According to PBEsol+DMFT, Fe5RuPd4 (Cmmm) (-3% biaxial strain in the (100) plane) has a largest local d moment surviving at long times in the paramagnet of 2.630 μB and a largest unscreened (instantaneous) d-shell local moment of 2.822 μB.
According to PBEsol+DMFT, NbCu (P4/nmm) has a largest local d moment surviving at long times in the paramagnet of 0.192 μB, a largest unscreened (instantaneous) d-shell local moment of 1.766 μB and a quasiparticle mass enhancement of 1.149.
At the PBEsol+DMFT level, FeInO4 (P2_1/c) (keeping the RuInO4 lattice) shows a largest local d moment surviving at long times in the paramagnet of 3.026 μB and a largest unscreened (instantaneous) d-shell local moment of 3.277 μB.
According to PBEsol+DMFT, MnPb4 (Fmmm) (+1% biaxial strain in the (001) plane) (remark: not the ground state) has a largest local d moment surviving at long times in the paramagnet of 3.553 μB and a largest unscreened (instantaneous) d-shell local moment of 3.684 μB.